First-principles data

At the DFT-r2SCAN level, CaPb2(BO3)2 (space group C2/m) shows a r²SCAN bandgap excluding SOC of 2.70 eV.

At the DFT-r2SCAN level, monoclinic Li₄MgTeO₆ (space group C2, No. 5) shows a r²SCAN bandgap excluding SOC of 4.27 eV.